PBEsol predicts that the (010) surface of SiO2 (Cc) (13.1 Å film) has a surface energy of 1.9 J/m2. Experimentally, SiO2 (phase not stated) has a mean surface energy of 0.307 J/m² (silica). PBEsol gives Ru1 Ta1(11-20) surface (No. 166) (5.8 Å thick film) a work function of 4.1 eV. PBE+D3(BJ) predicts that a two-dimensional crystal of Bi1 Sb3 Se2 Te4 (No. 6) (layer count 1) has a cleavage energy of 0.4 J/m2. PBE predicts that Bi1 La4 Sb1(100) surface (No. 107) (7.0 Å thick film) has a density of states within about 0.2 eV of the Fermi level of 1.575 states/eV per atom. SevenNet-0+D3(BJ) (machine-learned potential) predicts that FeSi-type OsSi(001) surface (4.8 Å thick film) has a surface energy of 2.9 J/m2. MACE-MPA-0+D3(BJ) (machine-learned potential) predicts that the point defect V_Se[0] (site 3 of 3) in Mo2 Se3 Te1 (No. 156) (24-atom cell, μ_i = μ_i(pure element)) has a defect formation energy of 3.1 eV. PBE0 gives C substituting for P in BP (R3m) (1 in 25) a net spin moment of the cell of 1 μB and a largest spin moment on one atom of 0.038 μB. r2SCAN predicts that the point defect Ge_P (site 2 of 3) in Al1 As2 In5 P4 (No. 8) (1 of 12 replaced) (remark: doubtful) has a substitution energy of 1.8 eV.